First-principles data

formula; system; functional; remark; result
two-atom system of uncharged Be and Ru in free space; head-on approach along the lowest potential curve found, at the stated c.m. energy; scalar-relativistic Hartree-Fock; not checked against measurements; "closest-approach distance at 1 eV 1.761 angstrom; closest-approach distance at 3 eV 1.511 angstrom; closest-approach distance at 10 eV 1.256 angstrom; closest-approach distance at 30 eV 1.010 angstrom; closest-approach distance at 100 eV 0.759 angstrom; closest-approach distance at 300 eV 0.545 angstrom"
two-atom system of uncharged Zn and Cd in free space; head-on approach along the lowest potential curve found, at the stated c.m. energy; scalar-relativistic ωB97M-V; not checked against measurements; "closest-approach distance at 1 eV 2.295 angstrom; closest-approach distance at 3 eV 1.990 angstrom; closest-approach distance at 10 eV 1.668 angstrom; closest-approach distance at 30 eV 1.394 angstrom; closest-approach distance at 100 eV 1.115 angstrom; closest-approach distance at 300 eV 0.866 angstrom"
two-atom system of uncharged Al and In in free space; head-on approach along the lowest potential curve found, at the stated c.m. energy; scalar-relativistic MP2; not checked against measurements; "closest-approach distance at 1000 eV 0.532 angstrom; closest-approach distance at 3000 eV 0.360 angstrom"
two-atom system of uncharged Ne and Zr in free space; head-on approach along the lowest potential curve found, at the stated c.m. energy; scalar-relativistic PBE0; not checked against measurements; "closest-approach distance at 1 eV 2.030 angstrom; closest-approach distance at 3 eV 1.747 angstrom; closest-approach distance at 10 eV 1.460 angstrom; closest-approach distance at 30 eV 1.195 angstrom; closest-approach distance at 100 eV 0.903 angstrom; closest-approach distance at 300 eV 0.681 angstrom"
two-atom system of uncharged Cu and Kr in free space; head-on approach along the lowest potential curve found, at the stated c.m. energy; scalar-relativistic PBE0; not checked against measurements; "closest-approach distance at 1000 eV 0.588 angstrom; closest-approach distance at 3000 eV 0.4087 angstrom"
an isolated pair of neutral Na and La atoms; lowest electronic state found, head-on collision, by centre-of-mass energy; scalar-relativistic MP2; "not checked against measurements; less sure, as one determinant describes the pair poorly"; "closest-approach distance at 1 eV 2.449 angstrom; closest-approach distance at 3 eV 2.089 angstrom"
two-atom system of uncharged Si and Xe in free space; head-on approach along the lowest potential curve found, at the stated c.m. energy; scalar-relativistic LDA; not checked against measurements; "closest-approach distance at 1 eV 2.191 angstrom; closest-approach distance at 3 eV 1.995 angstrom; closest-approach distance at 10 eV 1.720 angstrom; closest-approach distance at 30 eV 1.438 angstrom; closest-approach distance at 100 eV 1.100 angstrom; closest-approach distance at 300 eV 0.813 angstrom"
two-atom system of uncharged Sc and Co in free space; head-on approach along the lowest potential curve found, at the stated c.m. energy; scalar-relativistic ωB97M-V; not checked against measurements; "closest-approach distance at 1 eV 1.507 angstrom; closest-approach distance at 3 eV 1.418 angstrom; closest-approach distance at 10 eV 1.274 angstrom; closest-approach distance at 30 eV 1.105 angstrom; closest-approach distance at 100 eV 0.886 angstrom; closest-approach distance at 300 eV 0.691 angstrom"